Computed values

Task: estimate the r2SCAN result for filled skutterudite Os₄NdP₁₂.
Answer: nearest neighbours (P–P) 2.32 Å, nearest neighbours (Os–P) 2.37 Å and nearest neighbours (Nd–P) 3.12 Å

Q: What does r2SCAN give for Ga₃Zn₂Sr (space group P6/mmm, no. 191)?
A: The nearest neighbours (Zn–Ga) is 2.65 Å and the nearest neighbours (Sr–Zn) is 3.30 Å.

Q: What does r2SCAN give for CoNi₃Se₄ (space group P-43m, no. 215)?
A: The nearest neighbours (Ni–Se) is 2.31 Å and the nearest neighbours (Co–Se) is 2.33 Å.

Q: What does r2SCAN give for AuZr₃O (space group Cmcm, no. 63)?
A: The nearest neighbours (Zr–O) is 2.28 Å and the nearest neighbours (Zr–Au) is 2.85 Å.

Q: What does r2SCAN give for Ir2NbAl (space group P4/mmm)?
A: The nearest neighbours (Ir–Al) is 2.58 Å and the nearest neighbours (Ir–Nb) is 2.80 Å.

Q: What does r2SCAN give for Sn₂Zn₂Mg₂Sr (space group R-3m, no. 166)?
A: The nearest neighbours (Zn–Zn) is 2.60 Å, the nearest neighbours (Mg–Zn) is 2.76 Å, the nearest neighbours (Zn–Sn) is 2.86 Å and the nearest neighbours (Sr–Sn) is 3.43 Å.

Task: estimate the r2SCAN+U result for CoSr₂O₄ (space group Pmmn, no. 59).
Answer: nearest neighbours (Co–O) 1.78 Å and nearest neighbours (Sr–O) 2.45 Å

Task: estimate the r2SCAN result for MgRuSi (space group P4/nmm).
Answer: nearest neighbours (Ru–Si) 2.39 Å and nearest neighbours (Mg–Si) 2.77 Å